| Compound | Case | Functional | Remark | Smallest bond length d(Ti–Si) [Å] | Largest bond length d(Ti–Si) [Å] | Closest Ti–N contact distance to the adsorbate [Å] | Distance from Ti to its farthest bonded N neighbour in the adsorbate [Å] |
|---|---|---|---|---|---|---|---|
| clean (001) face of TiSi2 in the C54 structure | surface Ti atom (bonded to 8 Si, and to 2 N of the adsorbate; 1.8 Å below the adsorbate-free surface's top heavy atom) beside intact adsorbed N2, coverage 0.64 per nm² | r2SCAN+rVV10 | the thin slab distorts; the surface is metastable, as it has a lower form; a bond of the surface opens | 2.72 | 2.91 | 2.25 | 2.27 |